DFT results

Compound	Space group	System	Functional	Remark	Result
aqueous-phase Si–O bond scission in the SiO2 model cluster Si(OSiH3)(OH)2-OSiH3 by H2O with the assistance of ethylenediamine (EDA)	-	associative pathway, 3 additional explicit waters, etchant concentration 1 mol/L	PBE0-D3(BJ)/SMD//B3LYP-D4	this method missed its lab check; the change with temperature is unreliable	log10(k_Eyring/s⁻¹) per bond at 80 °C with 1 mol/L etchant 3.3
α-quartz SiO2	P3221	B on Si's site next to Ge on Si's site, charge +1, spin 1, about C1 symmetry, nucleus: Si with 4 O at 1.59 to 1.69 Å, 1.69 Å from the atom with the most spin	DFT-HSE06	HSE06, which gave the structure, may spread the hole too far; the isotropic part lacks core polarization	smallest-magnitude principal value of the ²⁹Si hyperfine tensor 10.0 MHz; ²⁹Si A-tensor principal component of second-largest magnitude 11.0 MHz; ²⁹Si HF tensor principal value Aii (largest in magnitude) 11.5 MHz
SiCl4 adsorbed at a hydroxylated wurtzite ZnO(0001) surface bearing 5.6 OH in bridging sites per nm²	-	coverage 0.92 × 10¹⁴ cm⁻², molecular state	ωB97M-V//r²SCAN+rVV10	not checked against measurements; the slab has an unscreened polarization field; at best metastable, as a reacted form is lower in r2SCAN+rVV10; a bond of the surface opens	E_slab+ads − E_slab − E_ads,free -1.85 eV
AlN with an amorphous structure	-	reaction Al-N + HBr → Al-Br + H-N of one molecule with one Al-N bond, one representative bond of length 1.9 Å between the attacked Al (bound to 4 N) and the departing N (bound to 4 Al, at 112°, 116° and 121° to the bond)	r²SCAN+rVV10	this method missed its lab check on reaction energies; a learned potential made the glass; other bonds change too; the search is unsure in glasses with a metal; the molecule falls apart with no barrier; the attacked bond doesn't fully break	reaction free energy ΔG (T = 25 °C, p = 1 bar for each gas) 4.29 eV; reaction free energy ΔG (T = 400 °C, p = 1 bar for each gas) 4.94 eV; reaction free energy ΔG (T = 900 °C, p = 1 bar for each gas) 5.77 eV
bare (111)-oriented iridium surface	-	surface Ir atom (bonded to H and 9 Ir; level with the adsorbate-free surface's top heavy atom; one of 4 alike) beside reacted AsH3 (split into As (on Ir) and 3 × H (on Ir)), areal coverage of 0.98 per square nanometer	r²SCAN ΔSCF on r²SCAN+rVV10 geometries	its lab check passed, but had no case like this; other products may be lower	EB(Ir 4f7/2) (EF = 0, calibrated to one experimental line) 60.36 eV; ΔEB(Ir 4f7/2) relative to the substrate line -0.45 eV; Ir 4f7/2 core-level shift excluding final-state screening, relative to the same line of the substrate -0.46 eV; Ir 4f7/2 final-state shift vs. the substrate line 0.01 eV
a-InGaZnO (In:Ga:Zn = 4:2:3)	-	O atom (neighbours Zn at 1.98 Å (which has 4 O), Zn at 2.03 Å (4 O), In at 2.15 Å (5 O), In at 2.28 Å (4 O); 2.82 Å from the defect) at an O vacancy (charge 0; the missing O was bonded to 2 In and 2 Zn; nearest metals In at 2.1 Å, Zn at 2.1 Å, Zn at 2.6 Å, In at 3.2 Å and In at 3.5 Å), 1 eV smearing, energy calibration from the experimental ZnO peak position	LAK with a full core hole on r²SCAN geometries	such values missed their lab check; a learned potential made the glass; it may ionize in a larger cell; includes a lasting rearrangement of the glass	leading-edge position of the O K-edge XAS at σ_abs = 0.25 Mb 530.93 eV; center of mass of the O K-edge XAS spectrum between 528 and 548 eV 538.14 eV; X-ray absorption peak energy Ep (O K edge, 1st of 2 peaks) 535.0 eV; position of the 2nd of 2 oxygen K-edge absorption peaks 538.1 eV
glassy InGaZnO4	-	O atom (bonded to 2 Ga and 1 Zn; 3.70 Å from the defect) at an O vacancy holding one H (charge +1; as H on metal; the missing O was bonded to 2 Ga and 2 Zn; nearest metals Zn at 1.7 Å, Ga at 1.7 Å, Ga at 2.3 Å, Zn at 2.6 Å and Zn at 3.6 Å)	DFT-r2SCAN	such values missed their lab check; a learned potential made the glass	C_Q (e²qQ/h) of ¹⁷O 4.67 MHz; quadrupolar asymmetry 0.47
Si(100)-(2×1), with one Cl on each dimer atom	-	etch step (*Si)2SiCl2 + Cl2(g) → (*Si)SiCl3 + *SiCl (Cl2 breaking the Si-Si back bond; once the site has reacted with 1 Cl2), 1.18 nm² cell	HSE06-D3(BJ)//r²SCAN+rVV10	not checked against measurements; includes the strain of a crowded layer	binding energy of the reactant on the surface before reaction (negative if bound) -0.21 eV; E(product) − E(separated reactants) -2.64 eV